Calculated properties

Within PET-OMat-S (machine-learned potential), LaIr2Al3 [Cmcm] (remark: without LO-TO splitting) is found to have a highest phonon wavenumber at q = 0 (without LO–TO splitting) of 455 cm-1.